Simulation summary

## KN3 (R-3m)
DFT (r2SCAN) results
wavenumber of the lowest-lying optical phonon at the Brillouin zone centre (negative if imaginary): 123.6 cm⁻¹
mean clamped-ion dielectric constant: 2.141
isotropically averaged refractive index n(λ → ∞): 1.463
optical birefringence (extraordinary minus ordinary): 0.358
experiment: KN3 (I4/mcm): electronic permittivity 2.3, size of the birefringence 0.14 (at 589 nm, approximate value)

## Ga3AlP2As2 (Pmm2), at 1.5 GPa
DFT (r2SCAN) results
wavenumber of the lowest-lying optical phonon at the Brillouin zone centre (negative if imaginary): 73.90 cm⁻¹
mean clamped-ion dielectric constant: 9.495
isotropically averaged refractive index n(λ → ∞): 3.081

## beta-silicon nitride (P6₃/m)
PET-OMat-S (machine-learned potential) results
wavenumber of the lowest-lying optical phonon at the Brillouin zone centre (negative if imaginary): 177.9 cm⁻¹

## HgTe (F-43m), -4.5% biaxial strain in the (001) plane, other dimensions held
BEEF-vdW results
wavenumber of the lowest-lying optical phonon at the Brillouin zone centre (negative if imaginary): 110.7 cm⁻¹

## RbMgBiCl6 (P312)
DFT (r2SCAN) results
wavenumber of the lowest-lying optical phonon at the Brillouin zone centre (negative if imaginary): 33.00 cm⁻¹
mean clamped-ion dielectric constant: 2.783
isotropically averaged refractive index n(λ → ∞): 1.668
optical birefringence (extraordinary minus ordinary): -0.138

## Sr2SeH2 (I4/mmm)
DFT (LDA) results
wavenumber of the lowest-lying optical phonon at the Brillouin zone centre (negative if imaginary): 104.4 cm⁻¹

## orthorhombic BiNa₂Cs (Pmmn), at p = 3 GPa
DFT-PBEsol results
remark: doubtful: the result may have an error that comes from the set-up or the analysis
wavenumber of the lowest-lying optical phonon at the Brillouin zone centre (negative if imaginary): 41.27 cm⁻¹

## rhombohedral Sn₂GeSe₆ (R3̄)
vdW-DF2 results
wavenumber of the lowest-lying optical phonon at the Brillouin zone centre (negative if imaginary): 48.59 cm⁻¹

## rhombohedral HfBaSb₂ (R3̄m)
hybrid DFT (HSE06) results
wavenumber of the lowest-lying optical phonon at the Brillouin zone centre (negative if imaginary): 76.26 cm⁻¹

## Nb5Hf (C2/m), -1% uniaxial strain along [100]
DFT-PBEsol results
wavenumber of the lowest-lying optical phonon at the Brillouin zone centre (negative if imaginary): 94.07 cm⁻¹

## rhombohedral Bi₂BaTe₄ (R3̄m)
rVV10 results
wavenumber of the lowest-lying optical phonon at the Brillouin zone centre (negative if imaginary): 25.61 cm⁻¹

## Bi3AsSe3Te3 (R3m), on the lattice of Bi3SbSe3Te3
rVV10 results
wavenumber of the lowest-lying optical phonon at the Brillouin zone centre (negative if imaginary): 10.57 cm⁻¹

## Co2HfSi2 (I4/mmm), -0.75% biaxial strain in the (100) plane
hybrid DFT (HSE06) results
wavenumber of the lowest-lying optical phonon at the Brillouin zone centre (negative if imaginary): 143.8 cm⁻¹

## HfZrO4 (I-4m2), +0.75% biaxial strain in the (001) plane
DFT (r2SCAN) results
wavenumber of the lowest-lying optical phonon at the Brillouin zone centre (negative if imaginary): 133.2 cm⁻¹
Tr(κ_L)/3 at 300 K: 16.84 W/m-K
lattice thermal conductivity perpendicular to the c axis at 300 K: 20.83 W/m-K
κ_L along the c axis at 300 K: 8.852 W/m-K
average κ_L at 300 K (isotopically pure): 16.98 W/m-K

## tetragonal Sn₅S₂Se₃ (I4/mmm)
DFT-PBEsol results
wavenumber of the lowest-lying optical phonon at the Brillouin zone centre (negative if imaginary): -27.96 cm⁻¹

## GeSiC (P-3m1)
DFT-PBEsol results
wavenumber of the lowest-lying optical phonon at the Brillouin zone centre (negative if imaginary): 89.83 cm⁻¹

## tetragonal NiCu₅Pt₂ (I4/mmm)
DFT (r2SCAN) results
wavenumber of the lowest-lying optical phonon at the Brillouin zone centre (negative if imaginary): 66.12 cm⁻¹

## tetragonal GaInCu₂S₄ (I4̄), under +1.8% shear between [001] and [110]
HISS results
wavenumber of the lowest-lying optical phonon at the Brillouin zone centre (negative if imaginary): 78.52 cm⁻¹

## monoclinic SnSi₄Ge₂C (Cm), (001) plane strained biaxially by -3%
PET-OMat-S (machine-learned potential) results
wavenumber of the lowest-lying optical phonon at the Brillouin zone centre (negative if imaginary): 47.97 cm⁻¹

## rhombohedral Al₂In₃AsSb₄ (R3m), (101̄0) plane strained biaxially by +1%
SevenNet-0 (machine-learned potential) results
wavenumber of the lowest-lying optical phonon at the Brillouin zone centre (negative if imaginary): 25.52 cm⁻¹

## Hf3Pb (Pm-3m)
PET-OMat-S (machine-learned potential) results
wavenumber of the lowest-lying optical phonon at the Brillouin zone centre (negative if imaginary): 99.33 cm⁻¹

## tetragonal CuTi₂Ge (P4/mmm)
MACE-MPA-0 (machine-learned potential) results
wavenumber of the lowest-lying optical phonon at the Brillouin zone centre (negative if imaginary): 110.1 cm⁻¹

## cubic Au₇Ni (Fm3̄m)
SevenNet-l3i5 (machine-learned potential) results
wavenumber of the lowest-lying optical phonon at the Brillouin zone centre (negative if imaginary): 41.65 cm⁻¹

## α-tungsten hexachloride, at p = 4 GPa
r2SCAN+D3(BJ) results
wavenumber of the lowest-lying optical phonon at the Brillouin zone centre (negative if imaginary): 106.7 cm⁻¹